Simulation summary

| Crystal | Space group | System | Functional | Electronic density of states near the Fermi level (within about 0.2 eV) [states/eV per atom] |
|---|---|---|---|---|
| TiNb2Ru3 | P-3m1 | (11-20) surface, 6.6 Å film | AM05 | 0.748 |